* Ga2AlNAs2(010) slab (Imm2), 3.8 Å thin film: HSE06 ionization potential (IP) 5.0 eV
* CsCl-type CsI(110) slab, 6.6 Å thin film: HSE06@PBE ionization potential (IP) 5.7 eV [expt.: CsI (Pm-3m): ionisation energy = 6.45 eV (photoelectric threshold)]
* ordered Si0.5Ge0.25Sn0.25(100) slab (Pmma), slab thickness 4.0 Å, H-passivated: LDA ionization potential (IP) 4.8 eV
* Li3Sb(110) slab (Fm-3m), 4.6 Å thin film: HSEsol ionization potential (IP) 3.8 eV [expt.: Li3Sb (α, Na3As type, P63/mmc): ionisation energy = 3.9 eV (photoemissive threshold)]
* monoclinic InGaO3(100) slab (C2/m), 12.7 Å thin film: HSE06@PBE ionization potential (IP) 7.9 eV
* GaAl2As3(11-20) slab (P3m1), 8.0 Å thin film: PBE ionization potential (IP) 5.1 eV
* GeI2, neutral I vacancy in a sheet, 36-atom cell: PBE ionization potential (IP) 4.7 eV
* Mg5Se2Te3 (C2/m), (100) surface, 4.6 Å film: PBE0@PBE ionization potential (IP) 6.3 eV
* ordered PtSTe0.75Se0.25, sheet: optB88-vdW (remark: doubtful) ionization potential (IP) 6.5 eV
* Cs3BrI2(100) slab (Cmmm), 9.4 Å thin film: PW91 ionization potential (IP) 4.7 eV
* MoSeTe (P6_3mc), sheet, 1-layer-thick film: r²SCAN (remark: doubtful) ionization potential (IP) 4.9 eV
* Ga3AlAs4 (Cm), (010) surface, 4.1 Å film: HSE06@PBE ionization potential (IP) 5.7 eV